| Crystal | Theory | Remark | Thermochemical reaction threshold ΔE(0 K) [eV] |
|---|---|---|---|
| e + Fe(OAc)3 → OAc + Fe(OAc)2+ + 2e (dissociative ionization, gas phase) | PBE0-D3(BJ)//ωB97X-D3(BJ) | not checked against measurements | 10.75 |